Ag3PSe4 (space group Pmn21) by r²SCAN -> E_f -0.16 eV per atom
SrNiCu2 (space group R3m) by LAK (remark: doubtful: it includes the strain energy of another functional's geometry) -> E_f 0.01 eV per atom
tetragonal YSrSi4 (space group I-4m2, No. 119) by PET-OMat-S (machine-learned potential) -> E_f -0.43 eV per atom
Ba2Sr2Ti2Te7Se (space group P1) by AM05 (remark: doubtful: it includes the strain energy of another functional's geometry) -> E_f -1.26 eV per atom
tetragonal BiBa2Cs2Sb (space group P-4m2, No. 115) by PBEsol -> E_f -0.63 eV per atom
monoclinic GaCsSe2 (space group C2/c, No. 15) by HSE06 -> E_f -1.12 eV per atom
trigonal Ru2Nb2TaN5 (space group P3m1, No. 156) by SevenNet-l3i5 (machine-learned potential) -> E_f -0.37 eV per atom
wurtz-stannite CdAg2SiS4 by MS-PBEl (remark: doubtful: it includes the strain energy of another functional's geometry) -> E_f -0.40 eV per atom
orthorhombic Al3SbTe2 (space group Immm, No. 71) by OFR2 (remark: doubtful: it includes the strain energy of another functional's geometry) -> E_f -0.20 eV per atom
monoclinic Ga3InS4Te2 (space group Cm, No. 8) by optPBE-vdW -> E_f -0.63 eV per atom
hexagonal Sc2O3 (space group P6_3/mmc, No. 194) by HSE06 -> E_f -3.63 eV per atom [measured: Sc2O3 (Ia-3): formation enthalpy -1906.7 kJ/mol (298 K)]
CsSrSb2As2 (space group Pm) by HSE06 (remark: doubtful: it includes the strain energy of another functional's geometry) -> E_f -0.54 eV per atom
tetragonal AlHfSe (space group P4/nmm, No. 129) by optB88-vdW -> E_f -0.81 eV per atom
orthorhombic Hf4CN3 (space group Pmmm, No. 47) by r2SCAN+SOC -> E_f -1.74 eV per atom
PdCl3F (space group Cm) by PET-MAD-S 1.6 (machine-learned potential) -> E_f -0.63 eV per atom
MgAl2O4 spinel (space group Fd-3m) by HSE06 -> E_f -3.10 eV per atom [measured: formation enthalpy -2288 kJ/mol (spinel, 298 K)]